Simulation summary

[LDA on r2SCAN+rVV10 geometries] unsupported ultrathin film of alpha-phase Al₂O₃ (corundum, R-3c) consisting of 7 cation layers parallel to (0001), hkl referred to a 4.8×4.8×13.0 Å cell, p(2×2) surface cell, clean surfaces, 2 Ca substituting Al and 1 O vacancy per 78 Å², dopants at the film centre (remark: not checked against measurements; includes a lasting rearrangement of the host): solution energy (taking up rock-salt CaO and giving off corundum) = 2.123 eV per Ca, absolute change in vacuum-level offset upon doping = 0.39 eV